Simulation summary

compound  space group  case  measured  functional  remark  result
Ba<sub>4</sub>AuAg<sub>2</sub>  C2/m, #12  -  -  r2SCAN-L  -  density of states within about 0.2 eV of the Fermi level 0.749 states/eV per atom
α-TeO<sub>2</sub>  -  Fe replacing Te (FeTe), site fraction 1/16  undoped TeO2 (α, P41212): optical gap = 3.75 eV  r2SCANh  -  calculated widest gap near the Fermi level 1.306 eV; calculated gap between filled and empty levels 1.306 eV; net spin moment of the cell 4 μB; largest spin moment on one atom 3.197 μB
Cs<sub>2</sub>Zn<sub>3</sub>S<sub>4</sub>  Ibam, #72  neutral vacant Cs site (VCs), vs. pure elements, 36 atoms/cell  -  SOGGA11  doubtful: it includes the strain energy of another functional's geometry  formation energy 1.57 eV
BeCdZnTe<sub>3</sub> (11-20)  P3m1, #156  4.3 Å thick film  -  HSE06 hybrid DFT  -  electron affinity 2.82 eV